{"formula": "(1 0 1) AlCuSe2 surface", "sg": "P4_2/m, no. 84", "case": "8.3 Å film", "xc": "r2SCAN meta-GGA", "surface energy [J/m2]": 0.39}